crystal  symmetry  case  functional  remark  result  measured
Sb2O3  Fd-3m  -  r2SCAN meta-GGA  -  density 5.36 g/cc; E_compound − E_competing phases -57 meV atom⁻¹; cohesive energy (E_coh) 4.13 eV/atom  density = 5.5837 g/cm³ (senarmontite, cubic, 299 K, X-ray density); Sb2O3 (phase not stated): cohesive energy = 4.14 eV per atom (heats of formation)
FeSi-type osmium monosilicide(210) surface  -  -  r2SCAN meta-GGA  -  surface energy σ 2.5 J m⁻²  -
NiB (nickel monoboride)  #63  temperature: 1600  PET-MAD corrected by r2SCAN  -  thermal expansion anisotropy (α_max − α_min along the cell axes) from 300 K to 1600 K in MD with a DFT-corrected potential 8.3 ×10⁻⁶ K⁻¹  -
spinel cobalt chromite  -  transition: Curie  HSE06 fit to orders  -  HSE06 Weiss constant from a fit to ordered spin states -288 K  Curie-Weiss temperature = -650 K (spinel)
NaSr3SbO6  R-3c  (10-11) surface  r2SCAN meta-GGA  may be polar  surface energy σ 1.2 J m⁻²  -
Ag2BeSiS4  Pc  -  r2SCAN meta-GGA  -  atomic volume 19 Å^3/atom  -
ZrCrSi  #62  -  r2SCAN meta-GGA  -  atomic volume 16 Å^3/atom  -
Ga4SiO8  #12  -  HSE06 hybrid DFT  -  calculated smallest direct band-gap energy Eg,dir 4.62 eV; calculated band-gap energy (incl. SOC) 4.60 eV  -